First-principles data

We ran HSE06 + transition-state theory with a kT/h prefactor on an O vacancy near the interface of HfO2/SiO2 on the Si(001) substrate (0.3 Å into the Si from interface 1, the upper (001) face of Si against SiO2, total charge 0, reaction: Si-Si + H2 → Si-H + H-Si) (remark: one path at one site in one model; not checked against measurements) and found that its log10 of the zero-point-corrected forward rate per second (at 125 °C) is -16.8, its log10 of the zero-point-corrected forward rate per second (at 400 °C) is -4.4, its log10 of the zero-point-corrected reverse rate per second (at 125 °C) is -5.7 and its log10 of the zero-point-corrected reverse rate per second (at 400 °C) is 2.2.
When MoO2Cl2(a) → MoOCl2(a) + O(a) on the Si-terminated (110) face of Mo3Si is calculated with RPBE//rev-vdW-DF2 (remark: this method puts whole depositions too far uphill), the reaction energy (each species adsorbed separately) is -0.20 eV.
We ran HSE06 (relaxed in HSE06) on interstitial oxygen in amorphous indium gallium zinc oxide (In:Ga:Zn = 1:1:4) (at a site where it rests at charge 0 as a peroxide ion, with O bonded to Ga at 1.87 Å, Zn at 2.01 Å, and O bonded to In at 2.10 Å, Ga at 2.16 Å) (remark: a learned potential made the glass; not checked against measurements, and a related check on crystals missed; one site in one model; includes a lasting rearrangement of the glass) and found that its transition level below conduction band (0/-1) is 1.43 eV, its transition level below conduction band (-1/-2) is 1.80 eV, its transition level above valence band (0/-2) is 0.84 eV, its transition level above valence band (0/-1) is 1.03 eV and its transition level above valence band (-1/-2) is 0.65 eV.
We ran DFT (LDA) on polar orthorhombic (Pca21) Hf0.5Zr0.5O2 with In on 18.8% of the cation sites and compensating vacancies on 4.69% of the O sites (stress-free, one quasi-random Hf13Zr13In6O61 cell, single domain, axis 1 the long one and 3 along the polarization as counted from fluorite) (remark: not checked against measurements; the polar phase is strongly distorted; a more distorted form of the stress-free polar phase is lower) and found that its piezoelectric constant d33 is -0.5 pm/V, its piezoelectric constant d31 is 2.0 pm/V, its piezoelectric constant d32 is -2.4 pm/V, its piezoelectric constant d15 is 1.6 pm/V, its piezoelectric constant d24 is 12.8 pm/V and its piezoelectric constant d33,f of a clamped film (along c) is -0.88 pm/V.
We ran transition-state theory on ωB97M(2)//PBE0-D3(BJ) on the gas-phase reaction SiF4 + H2S → SiF3(SH) + HF (remark: not checked against measurements; the barrier from the reactants' complex may be much higher) and found that its log10 of the rate per molecule in s⁻¹ under 100 Pa of the co-reactant (200 °C) is -16.3, its log10 of the rate per molecule in s⁻¹ under 100 Pa of the co-reactant (300 °C) is -12.9 and its log10 of the rate per molecule in s⁻¹ under 100 Pa of the co-reactant (400 °C) is -10.5.
When a C atom (in C8H23N4Ti; bonded to 3 H and N; one of 6 alike) of reacted Ti(NMe2)4 (split into C8H23N4Ti (on W) and H (on W)) on bare W(110) (coverage 0.88 per nm²) is calculated with RPBE ΔSCF on r2SCAN+rVV10 geometries (remark: its lab check passed, but had no case like this; other products may be lower; the hole is probably overscreened in this small cell; a charge-transfer final state, so the main line may lie higher), the core-level C 1s binding energy (from the Fermi level, calibrated to one measured line) is 286.38 eV.
When (dimethylamino)trimethylsilane adsorbed on Ru(0001)-(2×2)-O (0.25 ML, hcp sites) (surface cell area 1.01 nm²) is calculated with transition-state theory on r2SCAN+rVV10 (remark: not checked against measurements), the Arrhenius activation energy of molecular desorption (250 °C) is 1.14 eV, the log10 of the prefactor of molecular desorption in s⁻¹ (250 °C) is 18.6, the log10 of the rate constant of molecular desorption in s⁻¹ (150 °C) is 5.0, the log10 of the rate constant of molecular desorption in s⁻¹ (250 °C) is 7.7, the log10 of the rate constant of molecular desorption in s⁻¹ (350 °C) is 9.4 and the log10 of the rate constant of molecular desorption in s⁻¹ (450 °C) is 10.6.
We ran PBE0-D3(BJ)//ωB97X-D3(BJ) on the gas-phase dissociation InH2(NMe2) → InH2 + NMe2 (remark: not checked against measurements) and found that its bond dissociation energy at 0 K is 2.56 eV.
We ran DFT (r2SCAN) on one N atom replacing one O atom in amorphous In-Ga-Zn oxide (In:Ga:Zn atomic ratio 2:1:2) (where the removed O had bonds to Zn (1.88 Å), Ga (2.07 Å) and In (2.16 and 2.34 Å)) (remark: a learned potential made the glass; not checked against measurements, and a related check on crystals missed; one site in one model) and found that its transition level above valence band (+1/-1) is 0.60 eV.
When a C atom (bonded to 3 H and C) of intact adsorbed acetic acid on O-covered Ir(111) (0.25 ML, fcc sites, 2×2) (adsorbate coverage of 0.98 per nm²) is calculated with PBEsol ΔSCF on r2SCAN+rVV10 geometries (remark: not checked against measurements; at best metastable, as a reacted form is lower; the hole is probably overscreened in this small cell), the core-level C 1s binding-energy shift (relative to C bonded to 3 H and C in gaseous AcOH, after adding the adsorbate-free surface's work function) is -0.42 eV.
We ran rev-vdW-DF2 on solid Ti(C10H19BN)Cl3 (molecular crystal, space group P21/c, 4 formula units per primitive cell) (remark: this method missed its lab check on differences between like compounds; this functional's sublimation energies depend on the pseudopotentials) and found that its static sublimation energy (no vibrations) is 119.0 kJ/mol, its sublimation enthalpy at 298 K (estimated as the static energy minus 2RT) is 114.0 kJ/mol, its energy to separate the crystal into unrelaxed molecules is 121.5 kJ/mol and its energy change of a free molecule on relaxing from its shape in the crystal is -2.5 kJ/mol.
When the reaction B-O + H2 → B-H + H-O of one molecule with one B-O bond in borophosphosilicate glass with three B and two P to 14 Si (modelled as Si28B6P4O75) (at one 1.35 Å bond picked for a low transition state, with the attacked B bonded to 3 O, and the leaving O to 1 B and 1 Si at an angle of 134° to the bond) is calculated with r2SCAN on r2SCAN+rVV10 geometries (remark: the same calculation in r2SCAN+rVV10 missed its lab check on reaction energies; the glass is a bond-switching model; the attacked bond doesn't fully break), the reaction energy (from the free gas and the empty glass, negative if favourable) is 0.68 eV.